Calculated properties

[r²SCAN] Ga₂TeSe₂ (space group Cc): r2SCAN Eg w/o SOC = 1.67 eV